Computed values

With PBEsol, we obtain for Ac4N2TeSeI2 (Cm, no. 8) (remark: doubtful) a static dielectric constant ε_0 of 14.

Calculations on KPbIrH6 (potassium lead iridium hydride) (P3m1, no. 156) with PBEsol yield a static dielectric constant ε_0 of 22.

Calculations on Na2LiRhCl6 (R3) (+1.6% uniaxial strain along [0001]) with PBEsol yield a static dielectric constant ε_0 of 6.

With PBEsol, we obtain for calcium fluorotitanate (CaTiF6) (Fm-3m, no. 225) (+2% uniaxial strain along [110], other dimensions held) a static dielectric constant ε_0 of 7.

Calculations on Na2Hf2O5 (sodium hafnium oxide) (C2/m, no. 12) (+0.75% uniaxial strain along [100]) with PBEsol yield a static dielectric constant ε_0 of 9.

Calculations on SrInO6I (P312) with r²SCAN+D3(BJ)-ATM yield a static dielectric constant ε_0 of 9.

With PBEsol, we obtain for CdSnSeO6 (P312, no. 149) (remark: doubtful) a static dielectric constant ε_0 of 13.

With PBEsol, we obtain for Zn2SnGeP4 (I-4, no. 82) (remark: doubtful) a static dielectric constant ε_0 of 14.

With PBEsol, we obtain for diniobium pentoxide (Nb2O5) (C2/m, no. 12) (+2% uniaxial strain along [001]) a static dielectric constant ε_0 of 29. In the lab, unstrained Nb2O5 (amorphous) shows a static permittivity of 41.4 (ac value).

With PBEsol, we obtain for NaAsS2 (Pm, no. 6) (remark: doubtful) a static dielectric constant ε_0 of 23.

Calculations on AcSBr (P4/nmm, no. 129) with r²SCAN yield a static dielectric constant ε_0 of 12.

With PBEsol, we obtain for SrScPO (Pmc21, no. 26) a static dielectric constant ε_0 of 12.

With r²SCAN, we obtain for Ba3Sc2Cu2O5S2 (I4/mmm, no. 139) (-1.5% uniaxial strain along [001]) a static dielectric constant ε_0 of 22.

Calculations on SrAlSiP3 (P21, no. 4) with r²SCAN yield a static dielectric constant ε_0 of 12.

With PBEsol, we obtain for beta-Al2TiO5 (Cmcm) (+0.75% biaxial strain in the (100) plane) a static dielectric constant ε_0 of 16.

With r²SCAN, we obtain for θ-Al2O3 (C2/m) (+2% biaxial strain in the (001) plane) a static dielectric constant ε_0 of 9. In experiments on unstrained Al2O3 (α, corundum, R-3c), the static permittivity is 9.8.